DFT results

According to DFT (r2SCAN), Be on Al's site in AlSb (F-43m) (charge -1) has a nearest-neighbor Be–Sb distance (4 Sb atoms) of 2.50 Å and a longitudinal force constant ΦL(Be–Sb) for the 4 Sb atoms nearest to Be of 3.3 eV/Å².